Rb2SbCl6 (space group P4/mmm) | r2SCAN+D3 | density: 3.27 g/cm³ | energy above competing phases: -16 meV/atom | states at Fermi level: 0.37 per eV per atom
LiOsO₄ (space group C2/m, No. 12) | r2SCAN+rVV10 | density: 6.99 g/cm³ | cohesive energy: 4.94 eV/atom
CsH4F5 (space group I-4) | r2SCAN | density: 2.91 g/cm³ | energy above competing phases: 1 meV/atom | cohesive energy: 3.44 eV/atom
Fe₂Sn₃S₆ (space group P31m, No. 157) | r2SCAN | density: 4.15 g/cm³ | energy above competing phases: 87 meV/atom | cohesive energy: 3.77 eV/atom
Gd6S11 (space group P2) | PBE | density: 5.80 g/cm³ | energy above competing phases: 55 meV/atom | cohesive energy: 5.08 eV/atom
NaZr₂TiF₁₁ (space group C2/m, No. 12) | r2SCAN | density: 3.49 g/cm³
K2V4O11 (space group C2/m) | r2SCAN+rVV10 | density: 3.43 g/cm³ | energy above competing phases: 18 meV/atom | cohesive energy: 5.66 eV/atom
YFeO3 (space group P63cm) | r2SCAN+U | density: 5.11 g/cm³ | energy above competing phases: 25 meV/atom [observed: YFeO3 (perovskite, Pnma): density 5.667 g/cm³ (from unit-cell volume)]
TaCo3B2 (space group P6/mmm) | r2SCAN | density: 10.88 g/cm³ | cohesive energy: 6.08 eV/atom | states at Fermi level: 0.44 per eV per atom
MnFe₄Rh₂ (space group I4/mmm, No. 139) | r2SCAN | density: 8.87 g/cm³ | energy above competing phases: 19 meV/atom | cohesive energy: 4.88 eV/atom | states at Fermi level: 0.55 per eV per atom
MnAsO4·H2O (space group C2/c) | r2SCAN+U+rVV10 | density: 3.74 g/cm³ | energy above competing phases: -15 meV/atom
MgB₂C₂ (space group Pmma, No. 51) | r2SCAN | density: 2.48 g/cm³ | cohesive energy: 6.04 eV/atom
Cd₂SnSe₄ (space group I-4, No. 82) | r2SCAN+rVV10 | density: 5.55 g/cm³ | energy above competing phases: 13 meV/atom | cohesive energy: 3.01 eV/atom
LaMgAl2 (space group I41/amd) | r2SCAN | density: 3.64 g/cm³ | energy above competing phases: 25 meV/atom | cohesive energy: 3.59 eV/atom | states at Fermi level: 0.41 per eV per atom
BaLu₂ZnO₅ (space group Pmmn, No. 59) | r2SCAN | density: 8.70 g/cm³ | energy above competing phases: 43 meV/atom | cohesive energy: 6.04 eV/atom
YMn₆Sn₅Ge (space group P-6m2, No. 187) | r2SCAN | density: 7.42 g/cm³ | energy above competing phases: 12 meV/atom | cohesive energy: 3.57 eV/atom | states at Fermi level: 0.59 per eV per atom
RaMn2ThO6 (space group Pmc21) | r2SCAN | density: 8.78 g/cm³ | energy above competing phases: 66 meV/atom | cohesive energy: 5.95 eV/atom | states at Fermi level: 0.11 per eV per atom
TiP-type HfAs (space group P6₃/mmc, No. 194) | r2SCAN | density: 10.65 g/cm³ | cohesive energy: 5.77 eV/atom | states at Fermi level: 0.29 per eV per atom
Co₅NiPt₂ (space group P4/mmm, No. 123) | r2SCAN | density: 12.80 g/cm³ | energy above competing phases: 31 meV/atom | cohesive energy: 5.04 eV/atom | states at Fermi level: 0.89 per eV per atom
Sr2HgF6 (space group P-62m) | r2SCAN+rVV10 | density: 6.61 g/cm³ | cohesive energy: 4.49 eV/atom
MnFeAs (space group P-62m, No. 189) | PBE | density: 7.90 g/cm³ | energy above competing phases: -16 meV/atom | cohesive energy: 4.11 eV/atom | states at Fermi level: 0.37 per eV per atom
Tl₂PtS₂ (space group Cmc2₁, No. 36) | r2SCAN+rVV10 | density: 9.08 g/cm³ | cohesive energy: 3.82 eV/atom
KSrZr₂F₁₁ (space group Immm, No. 71) | r2SCAN | density: 3.56 g/cm³ | cohesive energy: 5.57 eV/atom
ZnFe₂Cr₃O₈ (space group R-3m, No. 166) | r2SCAN | density: 5.27 g/cm³ | energy above competing phases: 46 meV/atom | cohesive energy: 5.18 eV/atom | states at Fermi level: 0.58 per eV per atom